molybdenum rhenium sulfide (MoReS4) (Pmma), 2D form, 2-layer stack
functional: PBE+D3(BJ)
cleaving energy: 0.6 J m⁻²